When Hf on Al's site next to Hf on Al's site in wurtzite AlN (P63mc) (charge 0, spin 1, about Cs symmetry, nucleus: Al with 4 N at 1.84 to 1.90 Å, 3.19 Å from the atom with the most spin, mean of 2 alike) is calculated with DD-PBE0 on HSE06 geometries (remark: the ground state is unsure), the aluminum-27 nuclear quadrupole coupling eQV_zz/h is 2.87 MHz and the integrated spin magnetization in the atom's Voronoi volume is 0.012 electrons.